First-principles data

Ti–O bond cleavage in Ti(OH)₂F-OTi(OH)₃ (a cluster model of TiO₂) by HF₂⁻ in aqueous solution, plus 3 explicit H2O, etchant conc. 1 M, route beginning with attachment of the incoming group to the metal
functional: ωB97M-V/C-PCM//B3LYP-D4
remark: this method missed its lab check; the metal has fewer neighbors than in many solids, so may react far more easily than its film; the metal may hold too few waters; ωB97M-V's barriers on metals are below measured ones; forms with a further bridge, which can be much lower, were left out
Gibbs energy barrier at 25 °C (largest rise from the reactants or any minimum reached first): 60.7 kJ/mol
log10 of the Eyring rate per bond in s⁻¹ (25 °C, 1 mol/L of etchant): 2.2

gaseous Si(NMe2)3(OMe), name: tris(dimethylamino)(methoxy)silane
functional: ωB97M-V without VV10//ωB97X-D3(BJ)
dipole moment: 0.99 D

Al₇BN₈ (Cm, No. 8), Ta_B center, ordered alloy
functional: DD-RSH-CAM
zero phonon line (hole capture at charge +1): 3.49 eV
relaxation energy (hole capture at charge +1): 0.90 eV
mean phonon energy (hole capture at charge +1): 85 meV
lower bound on the Huang Rhys factor (hole capture at charge +1): 10.5
classical barrier to nonradiative capture (hole capture at charge +1): 1.87 eV
emission peak if radiative (hole capture at charge +1): 2.59 eV

gas-phase dissociative electron attachment e⁻ + SiH2Et → SiHEt⁻ + H
functional: PBE0-D3(BJ)//ωB97X-D3(BJ)
remark: not checked against measurements
thermochemical threshold energy at 0 K: 2.05 eV

isolated Mo⁰–In⁰ atom pair, pair energy minus the sum of the isolated-atom energies, lowest state found
functional: scalar-relativistic MP2
remark: not checked against measurements
interaction energy (0.9 Å apart): 357.6 eV
interaction energy (1 Å apart): 227.4 eV
interaction energy (1.1 Å apart): 149.3 eV
interaction energy (1.2 Å apart): 99.78 eV
interaction energy (1.3 Å apart): 67.49 eV
interaction energy (1.4 Å apart): 45.08 eV

pseudomorphic Pb overlayer on Nb(100)
functional: RPBE
remark: the same calculation in r2SCAN+rVV10 missed its lab check on wetting; a layer relaxed to another structure in this method
energy per atom to add monolayer 3 from the unstrained bulk metal: 0.07 eV

A15 Mo₃Sn (Pm3̄n, No. 223), no grain boundaries, completely diffuse surface scattering, orientation average
functional: r2SCAN + a Boltzmann size-effect model
remark: not checked against measurements; its bulk resistivity comes from a calculation that missed its lab check
thin-film resistivity at 295 K (5 nm thick): 26.9 μΩ cm
thin-film resistivity at 295 K (10 nm thick): 22.1 μΩ cm
thin-film resistivity at 295 K (20 nm thick): 19.8 μΩ cm
thin-film resistivity at 295 K (50 nm thick): 18.5 μΩ cm

CHCO(a) → CHC(a) + O(a) on the Ni(111) facet
functional: RPBE//rev-vdW-DF2
activation barrier from the adsorbed reactant: 1.88 eV